First-principles data

Calculations on the gas-phase dissociation AlCl(NHtBu) → Al(NHtBu) + Cl with PBE0-D3(BJ)//ωB97X-D3(BJ) (remark: not checked against measurements) yield a bond dissociation energy at 0 K of 3.45 eV. With ωB97M-V//ωB97X-D3(BJ), we obtain for the gas-phase dissociation BCl3(NMe3) → BCl2(NMe3) + Cl (remark: not checked against measurements) a bond dissociation energy at 0 K of 5.07 eV.